Computed values

With r²SCAN, we obtain for CrPd2Pt5 (I4/mmm, No. 139) a mean atomic volume of 14.9 Å^3/atom.
Calculations on Fr2BiCuBr6 (Fm-3m) with r²SCAN yield a r²SCAN energy gap without spin-orbit interaction of 0.86 eV.
With r²SCAN, we obtain for Ba2Au6GaGe (Immm, No. 71) a reflectance dip wavelength of 440 nm and a R_min at the reflectivity dip of 40 %.
Calculations on GaVO2 (C2/m) with r2SCAN+U yield a magnitude of e²qQ/h at the V site of 7.94 MHz, a highest ν_NQR(V) of 1.54 MHz, an electric field gradient Vzz at O of 4.87 ×10²¹ V/m², an EFG asymmetry parameter η at the O site of 0.18, a magnitude of e²qQ/h at the O site of 3.02 MHz and a highest ν_NQR(O) of 0.900 MHz.
With r2SCAN+U, we obtain for GaVF6 (R-3, No. 148) an electron effective mass for density of states calculations of 28 m₀, an effective conduction band density of states (300 K) of 3.8e+21 cm⁻³, an energy separation to the next conduction band of the same spin of 1.54 eV, a separation between the spin-up and spin-down conduction band minima of 1.29 eV, a mh of 21 m₀ and a density of states effective mass of holes of 18 m₀.
With r²SCAN, we obtain for SrPdSi2 (Cmcm) a mean atomic volume of 20.1 Å^3/atom.
Calculations on LaRuSiN (P4/nmm) with r²SCAN yield a bulk modulus K of 159 GPa.
With r²SCAN, we obtain for V4Cr3Pt (P4/mmm, No. 123) a reflectance dip wavelength of 630 nm and a R_min at the reflectivity dip of 54 %.